{"compound": "monoclinic S₃Sc₆Se₂(010)", "space_group": "C2/m", "system": "5.5 Å thick", "method": "LDA", "remark": "doubtful: it includes the strain energy of another functional's geometry", "specific surface energy [J/m2]": 1.34}
{"compound": "hexagonal InMgN₂Ti₄(112̄0)", "space_group": "P6̄m2", "system": "6.1 Å thick", "method": "r²SCAN", "specific surface energy [J/m2]": 1.94}
{"compound": "tetragonal BaCoGe₂Rh(100)", "space_group": "I4̄m2", "system": "6.1 Å thick", "method": "r²SCAN", "specific surface energy [J/m2]": 1.20}
{"compound": "orthorhombic In₂IrSr(001)", "space_group": "Cmcm", "system": "4.0 Å thick", "method": "LDA", "remark": "doubtful: it includes the strain energy of another functional's geometry", "specific surface energy [J/m2]": 1.20}
{"compound": "Zr2Pt2AlBi", "space_group": "I-42d", "system": "(110) surface, 4.5 Å film", "method": "PBEsol", "specific surface energy [J/m2]": 1.66}
{"compound": "Hf2V3Fe", "space_group": "P63/mmc", "system": "(10-10) surface, 8.9 Å film", "method": "HSE06", "remark": "doubtful: it includes the strain energy of another functional's geometry", "specific surface energy [J/m2]": 2.49}
{"compound": "monoclinic As₃TaW(100)", "space_group": "C2/m", "system": "5.5 Å thick", "method": "PBEsol", "specific surface energy [J/m2]": 0.81}
{"compound": "tetragonal GeHfV(100)", "space_group": "P4/nmm", "system": "11.0 Å thick", "method": "r²SCAN", "specific surface energy [J/m2]": 2.59}